Simulation summary

Q: What does GGA-PBE give for ordered Ta0.2Nb0.8N (space group P-6m2)?
A: The density of electronic states g(E) within roughly 0.4 eV on either side of the Fermi level is 0.112 states/eV per atom.

Task: estimate the GGA-PBEsol result for PtPdSi2 (space group P21/m).
Answer: density of electronic states g(E) within roughly 0.4 eV on either side of the Fermi level 0.263 states/eV per atom

Q: What does GGA-PBE give for TiTaAl4 (space group Amm2)?
A: The density of electronic states g(E) within roughly 0.4 eV on either side of the Fermi level is 0.426 states/eV per atom.

Task: estimate the r2SCAN+rVV10 result for SnPt2Se6 (space group P-3m1).
Answer: density of electronic states g(E) within roughly 0.4 eV on either side of the Fermi level 0.167 states/eV per atom

Q: What does GGA-PBEsol give for ZrTi2N3 (space group I4/mmm)?
A: The density of electronic states g(E) within roughly 0.4 eV on either side of the Fermi level is 0.397 states/eV per atom.

Q: What does GGA-PBEsol give for InGaNAs (space group P3m1) (with +2.4% equibiaxial strain parallel to (0001) in the ordered crystal's frame)?
A: The density of electronic states g(E) within roughly 0.4 eV on either side of the Fermi level is 0.279 states/eV per atom.

Task: estimate the GGA-PBEsol result for Co substituting for Fe in TiFe (space group Pm-3m) (25% Co).
Answer: density of electronic states g(E) within roughly 0.4 eV on either side of the Fermi level 0.605 states/eV per atom, spin polarization near E_F 20.84 %, total spin magnetic moment of the cell 0.746 μ_B and maximum atom-resolved spin moment 0.610 μ_B

Q: What does GGA-PBE give for a Zr_Hf center in HfNbN2 (space group P3m1) (1/9 substitution)?
A: The density of electronic states g(E) within roughly 0.4 eV on either side of the Fermi level is 0.352 states/eV per atom.

Task: estimate the GGA-PBE result for a Mn_Cr center in LaCrGe3 (space group P63/mmc) (25% Mn substitution).
Answer: density of electronic states g(E) within roughly 0.4 eV on either side of the Fermi level 0.440 states/eV per atom, spin polarization near E_F -11.35 %, total spin magnetic moment of the cell 4.615 μ_B and maximum atom-resolved spin moment 1.423 μ_B

Q: What does GGA-PBEsol give for Sb substituting for Te in PdPtSTe (space group Pmm2) (12.5% Sb)?
A: The density of electronic states g(E) within roughly 0.4 eV on either side of the Fermi level is 0.250 states/eV per atom.

Q: What does RPBE give for InFeO3 (space group P63/mmc)?
A: The density of electronic states g(E) within roughly 0.4 eV on either side of the Fermi level is 0.517 states/eV per atom, the spin polarization near E_F is 0.49 % and the maximum atom-resolved spin moment is 3.559 μ_B.

Task: estimate the r²SCAN result for Fe4Co6AlGa (space group I4/mmm).
Answer: density of electronic states g(E) within roughly 0.4 eV on either side of the Fermi level 0.290 states/eV per atom, spin polarization near E_F 5.10 % and maximum atom-resolved spin moment 3.007 μ_B

Task: estimate the r²SCAN result for a V_Hf^0 center (site 3 of 3) in Hf5NbC6 (space group P-3m1) (48-atom simulation cell).
Answer: density of electronic states g(E) within roughly 0.4 eV on either side of the Fermi level 0.195 states/eV per atom

Q: What does GGA-PBE give for P substituting for Te (site 2 of 4) in a sheet of WMoTe4 (12.5% P) (remark: doubtful)?
A: The density of electronic states g(E) within roughly 0.4 eV on either side of the Fermi level is 0.326 states/eV per atom.

Task: estimate the r²SCAN result for a V_Ag^0 center in AgCd (space group Pm-3m) (32-atom simulation cell).
Answer: density of electronic states g(E) within roughly 0.4 eV on either side of the Fermi level 0.279 states/eV per atom

Task: estimate the AM05 result for Ta2WPtSi2Ge2 (space group Pm).
Answer: density of electronic states g(E) within roughly 0.4 eV on either side of the Fermi level 0.609 states/eV per atom